Simulation summary

## the reaction SiH4* → SiH3* + H* on Rh(111) precovered with 2.5 Me-amd per nm², 1.57 nm² cell, Me-amd: N,N'-dimethylacetamidinate
rev-vdW-DF2 results
remark: this method missed its lab check on clean surfaces' barriers; the path may rise further; only an estimate, as no saddle converged
transition-state energy relative to the gas-phase reactant: -0.05 eV

## *RuCl4 → *RuCl3 + *Cl on C2H5*-precovered Ru(0001), 4.9 C2H5* nm⁻², 1.02 nm² of surface per periodic cell
optB88-vdW//rev-vdW-DF2 results
remark: the same calculation in rev-vdW-DF2 missed its lab check on clean surfaces' barriers; the layer has a lower arrangement that the search missed; the barrier may be too high, as the path starts above the reactants' lowest state; the layer rearranges into a higher form than its reference, and a lower one may exist; the search may have missed a lower arrangement of the layer; any barrier to entering the layer is left out
transition-state energy relative to the gas-phase reactant: -3.33 eV

## the reaction MoO2Br2* → MoOBr2* + O* on Mo(321) precovered with 10.8 O per nm², 1.11 nm² cell
RPBE//rev-vdW-DF2 results
remark: the barrier may be too high, as the path starts above the reactants' lowest state; the saddle has no imaginary mode on a rigid slab; the surface itself rearranges; the layer rearranges into a higher form than its reference, and a lower one may exist
transition-state energy relative to the gas-phase reactant: -0.18 eV
difference in gas-referenced transition-state energy between the covered and clean surfaces (covered − clean): 4.01 eV

## SiHCl3* → SiCl3* + H* step on a NiSi(111) slab with Ni/Si termination and 1.9 Me-amd per nm² already adsorbed, 1.54 nm² cell, Me-amd: N,N'-dimethylacetamidinate
RPBE//rev-vdW-DF2 results
remark: the layer rearranges into a higher form than its reference, and a lower one may exist; the search may have missed a lower arrangement of the layer; any barrier to entering the layer is left out
transition-state energy relative to the gas-phase reactant: 0.46 eV

## elementary step Al(C2H5)2(Cp)* -> Al(C2H5)2* + (Cp)* on the Al/Ru-terminated RuAl(110) slab
optB88-vdW//rev-vdW-DF2 results
remark: the same calculation in rev-vdW-DF2 missed its lab check
transition-state energy relative to the gas-phase reactant: -2.78 eV

## SiCl4(a) → SiCl3(a) + Cl(a) on Si-terminated t-WSi2(112) predosed to a coverage of 7.2 N atoms/nm², 1.24 nm² of surface per periodic cell
optB88-vdW//rev-vdW-DF2 results
remark: the same calculation in rev-vdW-DF2 missed its lab check on clean surfaces' barriers; the barrier may be too high, as the path starts above the reactants' lowest state; the saddle has no imaginary mode on a rigid slab; the surface itself rearranges; the layer rearranges into a higher form than its reference, and a lower one may exist
transition-state energy relative to the gas-phase reactant: 0.62 eV

## the reaction Ir(C2H4)2(Cp)* → Ir(C2H4)(Cp)* + C2H4* on Ir(111) precovered with 5.0 O per nm², 1.61 nm² cell
optB88-vdW//rev-vdW-DF2 results
remark: the same calculation in rev-vdW-DF2 missed its lab check on clean surfaces' barriers; any barrier to entering the layer is left out
transition-state energy relative to the gas-phase reactant: 0.17 eV

## the reaction Cu(hfac)2* → Cu(CF3C(O)CC(CF3)O)(hfac)* + H* on Al/Cu-terminated θ-CuAl2(101), hfac: hexafluoroacetylacetonate
rev-vdW-DF2 results
remark: this method missed its lab check; the surface itself rearranges; the barrier may be far too high, as the path may not begin at the reactant's lowest pose; it probably has a faster way to split
transition-state energy relative to the gas-phase reactant: -2.34 eV